Simulation summary

Crystal	Space group	Theory	Result
Au<sub>2</sub>YZn	R-3m, #166	r2SCAN	density of states at the Fermi level 0.48 per eV per atom
N<sub>3</sub>Y<sub>4</sub>Zn	P6<sub>3</sub>/mmc, #194	r2SCAN	unscreened Drude plasma frequency ħω_p 2.91 eV; lowest unscreened intraband plasma energy over electric-field directions 1.17 eV; lowest-energy plasmon 12.89 eV; α<sub>s</sub> (opaque sample) 55 %; fraction of daylight transmitted by a 10-nm-thick film 63 %; width of the hyperbolic region 0.21 eV
Br<sub>6</sub>Na<sub>2</sub>Pu	Pnnm, #58	r2SCAN+U	opposite-spin valence band edge below the VBM 0.06 eV; spin splitting between the conduction band edges 1.17 eV
C<sub>4</sub>Fe<sub>3</sub>O<sub>12</sub>Rb	C2, #5	HSE06	largest absolute integrated magnetization in any Fe atomic sphere 4.05 Bohr magnetons
Au<sub>2</sub>BiY<sub>2</sub>	P4/mbm, #127	r2SCAN+rVV10	principal EFG component V<sub>zz</sub> at the Y site -6.64 ×10²¹ V/m²; η<sub>Q</sub>(Y) 0.88; principal EFG component V<sub>zz</sub> at the Bi site -50.0 ×10²¹ V/m²; η<sub>Q</sub>(Bi) 0.00; magnitude of the Bi quadrupole coupling constant 510 MHz; highest nuclear quadrupole resonance frequency of bismuth 85.0 MHz
Al<sub>3</sub>CoSn<sub>2</sub>Zr<sub>3</sub>	P-62m, #189	r2SCAN	formation enthalpy -0.51 eV/atom
BaSm2CoO5	Immm	r2SCAN+U	C<sub>44</sub> 41.7 GPa; C<sub>55</sub> 85.7 GPa; C<sub>66</sub> 39.1 GPa
CaNi2Ge	Pmmn	r2SCAN	reflectance (λ = 450 nm) 48 %; reflectance (λ = 550 nm) 51 %; reflectance (λ = 633 nm) 55 %; reflectance (λ = 650 nm) 56 %
CdCu<sub>2</sub>Sc<sub>3</sub>	P4/mmm, #123	r2SCAN	avg. Bader charge (Sc) 1.47 e; avg. Bader charge (Cu) -1.59 e; avg. Bader charge (Cd) -1.24 e
Au<sub>2</sub>MgSi<sub>2</sub>Sr	P-3m1, #164	r2SCAN	Re ε<sub>r</sub> at 633 nm wavelength 0.80; imaginary permittivity ε″ at 633 nm 14
AlB2-type BaGa<sub>2</sub>	-	r2SCAN	λ at the reflectance dip 600 nm; minimum reflectance of the dip 23 %
Li4FeH6	R-3c	r2SCAN	valence-band separation E<sub>v1</sub> − E<sub>v2</sub> 0.00 eV
LaCuZn4	P-6m2	r2SCAN	interband ε<sub>2</sub> at 3 eV 9.5; interband ε<sub>2</sub> at 5 eV 8.0
Ba6N2Te3	R-3c	r2SCAN+rVV10	slope of E<sub>g</sub> versus pressure -47.4 meV/GPa; calculated derivative of the band gap with respect to ln V 1.71 eV; calculated derivative of the smallest direct gap with respect to ln V 0.91 eV; bulk modulus (K) 36.1 GPa
Bi<sub>2</sub>Pd<sub>5</sub>Se<sub>2</sub>	C2/m, #12	r2SCAN	average QTAIM atomic volume of Pd 18.7 Å^3; average QTAIM atomic volume of Bi 27.9 Å^3; average QTAIM atomic volume of Se 26.6 Å^3
BaIn2GaGe	Imm2	r2SCAN	intraband plasma frequency 4.24 eV; Fermi velocity v<sub>F</sub> (rms) 9.17 ×10⁵ m/s; product of resistivity and mean free path 26.8 ×10⁻¹⁶ Ω m²; plasma frequency along the direction where it is lowest 1.73 eV; ħω_p (max) 5.59 eV; electrical resistivity times electron mean free path (ρ·λ) for transport along the best axis 16.0 ×10⁻¹⁶ Ω m²